With DFT-r2SCAN, we obtain for an Al4Fe3(100) slab (space group No. 139) (5.9 Å film) a magnetization M of 1.0 μB per atom. With HISS, we obtain for an elpasolite CrNaRb2F6(110) slab (5.9 Å film) a magnetization M of 0.3 μB per atom. With TM, we obtain for Ga4Mn2Y (space group No. 139) a magnetization M of 0.7 μB per atom. Calculations on a plutonium diantimonide(110) slab (space group No. 64) (6.5 Å film) with DFT-PBEsol yield a magnetization M of 1.7 μB per atom. With DFT-HSE06, we obtain for Al2Co2Ti (space group No. 160) a magnetization M of 0.8 μB per atom. Calculations on a (001)-oriented film of CoBa2N2 (about 13 Å thick (on the ordered crystal's own axes), with O for the outermost N) with PBEsol+SOC yield a magnetization M of 0.4 μB per atom. With DFT-r2SCAN, we obtain for the (010) surface of MgMnF4 (space group C2/c) (10.8 Å film) a magnetization M of 0.8 μB per atom. With DFT-r2SCAN, we obtain for Al4NiCo2Rh (space group No. 166) a magnetization M of 0.2 μB per atom.